DFT results

Compound	System	Theory	Spin population summed over all Be atoms [electrons]	Spin population summed over all C atoms [electrons]	Spin population summed over all Si atoms [electrons]
3C-silicon carbide	beryllium replacing silicon, 3C polytype, q = -1, S = 1/2, near-C3v symmetry	DD-PBE0 on HSE06 geometries	0.05	0.90	0.06